DFT results

Calculations on Cd3HgSn4S4 (Cm) (-1% uniaxial strain along [001]) with PBEsol yield a near-Fermi-level density of states (DOS, window half-width ≈ 0.4 eV) of 0.233 states/eV per atom, a total energy per atom referenced to zero strain of 0.242 meV/atom and a uniaxial normal stress (compression negative) of -0.350 GPa.
With r²SCAN+rVV10, we obtain for TiNbC2 (Pmm2, No. 25) a ΔEf of -0.3 eV atom⁻¹.